Computed values

Task: estimate the HSE result for a neutral Si vacancy in Y2Ir4Ge3Si in P-4m2 (40-atom cell, from the pure elements) (remark: doubtful: it includes the strain energy of another functional's geometry).
Answer: energy of formation 2.45 eV